When an initially bare amorphous HfO2 slab with 0.8 O/nm² removed and 2 Br added in place of each (1.20 nm² supercell) is calculated with r2SCAN+rVV10 (remark: from a provisional projection; one patch of a glass that a learned potential made), the mean ICOHP per Br–Hf bond, added Br with 2 Hf neighbours is -3.09 eV and the ⟨ICOBI⟩(Br–Hf), added Br, CN_Hf = 2 is 0.51.